DFT results

CH3N(CH3)CH2CHNCH3 adspecies on the Al termination of NiAl(100)
functional: r²SCAN+rVV10//rev-vdW-DF2
remark: the same calculation in rev-vdW-DF2 missed its lab check on binding energies
Gibbs free energy change on adsorption (harmonic) at 200 °C and 10 Pa: -2.11 eV
Gibbs free energy change on adsorption (harmonic) at 300 °C and 10 Pa: -1.77 eV
Gibbs free energy change on adsorption (harmonic) at 400 °C and 10 Pa: -1.45 eV